| Crystal | Space group | Functional | Volume [Å³ per atom] |
|---|---|---|---|
| YTi2S4I | P4/mmm | PBEsol | 25 |
| tetragonal Pt4Ru5 | No. 139 | rev-vdW-DF2 | 14 |